First-principles data

Within TM, a neutral fluorine self-interstitial (F_i) in MnHgF6 in R-3 (periodic cell with 32 atoms) (remark: doubtful) is found to have a net spin magnetisation per cell of 11 Bohr magnetons and a maximum atom-resolved spin moment of 2.683 Bohr magnetons. the (110) CuNi4 surface in I4/m (thickness t = 7.8 Å) was studied in DFT-HSE06 (remark: doubtful: it includes the strain energy of another functional's geometry), where its surface energy γ equals 1.54 J/m^2. Within SevenNet-0 (machine-learned potential), the (110) RuNbTa2 surface in Fm-3m (thickness t = 6.8 Å) is found to have a surface energy γ of 2.26 J/m^2. Within DFT-PBEsol, sulfur substituting for oxygen (S_O) (site 1 of 2) in CuIr2O6 in P42/mnm (1/24 substitution) is found to have an electronic density of states near the Fermi level (within about 0.4 eV) of 0.658 states/eV per atom. Co substituting for Cu in La5CuBi3 in P63/mcm (1 in 4) was studied in BLYP (remark: doubtful: it includes the strain energy of another functional's geometry), where its substitution energy equals 0.15 eV. Within BEEF-vdW, Pd6IrCo5 in Cm (two dopants in close proximity) is found to have an electronic density of states near the Fermi level (within about 0.4 eV) of 1.146 states/eV per atom, a spin polarization near E_F of -52.95 % and a maximum atom-resolved spin moment of 1.986 Bohr magnetons. Within DFT-r2SCAN, a nanosheet of AuAgCl4 in C2/c (1L) is found to have a theoretical VBM–CBM gap of 1.28 eV. Within PET-OMAD-S (machine-learned potential), ZrTi6SnSi3 in R3m is found to have an incompressibility of 127 GPa. Within rVV10, scandium substituting for germanium (Sc_Ge) in GeS2 in P42/nmc (1/8 substitution) is found to have a substitution energy of -2.34 eV. Within DFT-r2SCAN, the (010) surface of Sr2Pb in Pnma (10.9 Å film) is found to have a theoretical VBM–CBM gap of 0.00 eV. A neutral chromium vacancy (V_Cr) in CrBa3O5 in I4/mcm (periodic cell with 36 atoms) was studied in DFT-HSE06, where its theoretical occupied-unoccupied gap equals 0.759 eV, its net spin magnetisation per cell equals 2 Bohr magnetons and its maximum atom-resolved spin moment equals 0.841 Bohr magnetons. Within DFT-r2SCAN, Ag3Mg4Ge in R-3m is found to have a lattice constant a of 4.670 Å, a unit-cell parameter c of 23.18 Å, a density of 5.616 g/cm3, an average distance from each atom to its closest neighbor of 2.833 Å and a smallest interatomic separation of 2.797 Å. Within HISS, a neutral palladium vacancy (V_Pd) (12-fold site) in Pd5YCaSi2 in P4/mmm (periodic cell with 36 atoms) is found to have an electronic density of states near the Fermi level (within about 0.4 eV) of 0.357 states/eV per atom. Within PET-OMat-S (machine-learned potential), Zn3Ca2Ge in Pmc21 is found to have a formation enthalpy of -0.41 eV atom⁻¹. Within HSEsol, the (10-11) Zn4AgAu2 surface in R-3m (thickness t = 11.1 Å) (remark: doubtful: it includes the strain energy of another functional's geometry) is found to have a surface energy γ of 1.17 J/m^2. Within DFT-r2SCAN, the (001) surface of BaAuGa2 in Cmcm (3.6 Å film) is found to have a vacuum work function of 3.64 eV. Within SG4, tantalum substituting for tungsten (Ta_W) in Al5W in C2/c (1/6 substitution) (remark: doubtful: it includes the strain energy of another functional's geometry) is found to have a substitution energy of -0.41 eV. Ru2Ca2O7 in I41/amd was studied in DFT-r2SCAN, where its lattice constant a equals 7.187 Å and its unit-cell parameter c equals 10.16 Å. the (100) Bi2MgSr2 surface in Cmc21 (thickness t = 9.7 Å) was studied in TM, where its VBM depth below vacuum equals 3.69 eV. Al6CuTi in P4/mmm was studied in DFT-PBEsol, where its electronic density of states near the Fermi level (within about 0.4 eV) equals 0.513 states/eV per atom. Within DFT-r2SCAN, PdFe5 in P2/m is found to have an incompressibility of 173 GPa. W2MgCaO8 in I-4 was studied in SOGGA (remark: doubtful), where its CBM effective mass equals 2.44 m0. Within TM, Al substituting for Ge (site 1 of 2) in YGe2NbO8 in I-4m2 (1 in 8) is found to have a theoretical widest gap in the density of states around E_F of 3.114 eV and a theoretical occupied-unoccupied gap of 0.000 eV. A neutral hafnium self-interstitial (Hf_i) in Hf2CSi in P63/mmc (periodic cell with 32 atoms) was studied in DFT-r2SCAN, where its electronic density of states near the Fermi level (within about 0.4 eV) equals 0.366 states/eV per atom. Within r2SCAN+SOC, neutral hydrogen at an interstitial site (H_i) in InPd2F8 in C2/m (periodic cell with 33 atoms) (remark: doubtful: the average over energy may be far from the value at the Fermi level itself, and can even change the other way) is found to have an electronic density of states near the Fermi level (within about 0.4 eV) of 0.216 states/eV per atom. A nanosheet of TlMoOI4 in C2 (1L) was studied in TASK (remark: not the ground state), where its VBM depth below vacuum equals 5.98 eV. Within DFT-r2SCAN, a neutral Mn-on-Pt antisite (site 4 of 5) in HfMn3Pt12 in P4/mmm (32-atom cell, from the pure elements) is found to have an E_f of -0.10 eV. Neutral oxygen at an interstitial site (O_i) in W3VTa2 in P4/mmm (24-atom supercell, elemental reference states) was studied in DFT-r2SCAN (remark: doubtful), where its E_f equals -0.76 eV. A nanosheet of Mo2SeTe3 in Pm (3-layer) was studied in rVV10 (remark: doubtful), where its vacuum work function equals 4.57 eV. Lanthanum substituting for titanium (La_Ti) in half-Heusler PtTiGe in F-43m (1/8 substitution) was studied in DFT (LDA) (remark: doubtful), where its net spin magnetisation per cell equals 0.006 Bohr magnetons and its maximum atom-resolved spin moment equals 0.000 Bohr magnetons. Zinc substituting for iron (Zn_Fe) in FeCoScGe2 in I-4m2 (1/5 substitution) was studied in DFT-PBEsol, where its electronic density of states near the Fermi level (within about 0.4 eV) equals 0.777 states/eV per atom. Within HISS+SOC, the (001) AgPt2 surface in P21/m (thickness t = 8.3 Å) is found to have an electronic density of states near the Fermi level (within about 0.2 eV) of 0.583 states/eV per atom.